Calculated properties

With r2SCAN+SOC, we obtain for Be_Al in AlTa2C MAX phase (space group P6_3/mmc, No. 194) (12.5% Be doping) a mean density of states in a window of roughly ±0.4 eV centred on EF of 0.289 states/eV per atom.
Calculations on Pb_Al in AlTa4C3 MAX phase (12.5% Pb doping) with hybrid DFT (HSE06) yield a mean density of states in a window of roughly ±0.4 eV centred on EF of 0.274 states/eV per atom.
Calculations on Ta2WSe2Te4 (space group P3m1) with OFR2 yield a mean density of states in a window of roughly ±0.4 eV centred on EF of 0.564 states/eV per atom.
Calculations on Sn_Sb in hexagonal Ti4C2SbP (space group P-6m2, No. 187) (1/4 substitution) with vdW-DF3-opt1 yield a mean density of states in a window of roughly ±0.4 eV centred on EF of 0.470 states/eV per atom.
Calculations on W_Ti× in cubic AlWNbTi (space group F-43m, No. 216) (cell size N_atoms = 32) with DFT-PBEsol yield a mean density of states in a window of roughly ±0.4 eV centred on EF of 0.798 states/eV per atom.
With DFT-PBEsol, we obtain for tetragonal Al4Ga3Sr (space group P4/mmm, No. 123) a mean density of states in a window of roughly ±0.4 eV centred on EF of 0.283 states/eV per atom.
With r2SCAN+D3(BJ)-ATM, we obtain for Ba2ZrTaO6 (space group Fm-3m) a mean density of states in a window of roughly ±0.4 eV centred on EF of 0.193 states/eV per atom.
With r2SCAN+SOC, we obtain for Vac_Ti× in tetragonal Al5Rh4Ti (space group P4/mmm, No. 123) (cell size N_atoms = 40) a mean density of states in a window of roughly ±0.4 eV centred on EF of 0.368 states/eV per atom.